{"formula": "Ca2UMoO6", "sg": "R3", "xc": "r2SCAN+U", "hole effective mass mh* in the (001) plane [m₀]": 3.6, "hole effective mass along [001] [m₀]": 3.9}
{"formula": "C13H15ClO7", "sg": "P1, No. 1", "xc": "r2SCAN+rVV10", "m*h,b [m₀]": 2.0, "hole effective mass at 7° from the a* axis [m₀]": 7.7}
{"formula": "Ba3MnFe2O8", "sg": "P-3m1, No. 164", "xc": "r2SCAN+U", "hole effective mass mh* in the (001) plane [m₀]": 4.7, "hole effective mass along [001] [m₀]": 6.3}
{"formula": "BaSr2PbCl8", "sg": "Pmmm, No. 47", "xc": "r2SCAN+rVV10", "m*h,b [m₀]": 1.2, "m*h,a [m₀]": 3.9, "hole effective mass along [001] [m₀]": 4.8}
{"formula": "Mg3FeCr8O16", "sg": "P1", "xc": "r2SCAN+U", "m*h,a [m₀]": 11}
{"formula": "BaTi2(P2O7)2", "sg": "C2/c, No. 15", "xc": "r2SCAN+U", "m*h,b [m₀]": 3.9, "hole effective mass at 4° from the c axis [m₀]": 6.8, "hole effective mass at 4° from the a* axis [m₀]": 16}
{"formula": "TbNbO4", "sg": "C2/c", "xc": "r2SCAN", "hole effective mass at 19 degrees from the direction perpendicular to the ab plane [m₀]": 1.3, "hole effective mass at 19° from the a axis [m₀]": 2.1, "m*h,b [m₀]": 7.1}
{"formula": "Ho2S3", "sg": "Pnma", "xc": "r2SCAN", "hole effective mass along [001] [m₀]": 0.44, "m*h,a [m₀]": 0.86, "m*h,b [m₀]": 1.8}
{"formula": "Sr2HgO2Br2", "sg": "C2/m, No. 12", "xc": "r2SCAN", "hole effective mass at 7° from the a axis [m₀]": 2.2, "hole effective mass at 7 degrees from the direction perpendicular to the ab plane [m₀]": 5.2, "m*h,b [m₀]": 7.0}
{"formula": "ZnMn3F8", "sg": "C222, No. 21", "xc": "r2SCAN+U", "m*h,b [m₀]": 24}
{"formula": "Mg2ZnN2", "sg": "I4/mmm, No. 139", "xc": "r2SCAN", "hole effective mass mh* in the (001) plane [m₀]": 0.83, "hole effective mass along [001] [m₀]": 1.4}
{"formula": "RbGdTe2O8", "sg": "C2/c", "xc": "r2SCAN", "hole effective mass at 19° from the c axis [m₀]": 3.7, "hole effective mass at 19° from the a* axis [m₀]": 7.8, "m*h,b [m₀]": 23}